Computed values

Task: estimate the r2SCAN, intrinsic part, bands filled at 300 K result for WRu2 in I41/amd.
Answer: σSH (r2SCAN) 48 ħ/e S/cm

Task: estimate the r2SCAN meta-GGA result for the (021) surface of LiZn3Ga in Cmcm.
Answer: γ_surf 0.81 J m⁻²

Q: What does the Boltzmann equation for a metal (r2SCAN, scaled by Ziman's formula, with PBEsol's spin-orbit correction) give for rhombohedral Th₂PbC in R-3m?
A: The r2SCAN Ziman electron-phonon resistivity at 77 K, SOC-corrected where applicable is 12.10 μΩ cm.

Q: What does r2SCAN with the coupling to phonons give for monoclinic NaSc₂S₃ in C2/m (spin-orbit: if heavy)?
A: The electronic heat capacity coefficient calculated with r2SCAN, after any correction for spin-orbit interaction is 7.95 mJ/(mol K²).